Q: What does HSE give for a (100) surface slab of AgBS₂ (about 13 Å thick (on the ordered crystal's own axes), with O for the outermost S)?
A: The calculated band-gap energy is 2.38 eV.

Q: What does GGA-PBEsol give for Hf₂S₃ (space group #12)?
A: The density of electronic states g(E) within roughly 0.2 eV on either side of the Fermi level is 0.389 states/eV per atom.

Q: What does HSE give for CuSbS₃ (space group #12)?
A: The average distance between Sb and its 4 nearest neighbours is 2.366 Å.

Task: estimate the TM result for Ga substituting for Zn in Ni3ZnC (space group Pm-3m) (1 in 8).
Answer: density of electronic states g(E) within roughly 0.4 eV on either side of the Fermi level 0.677 states/eV per atom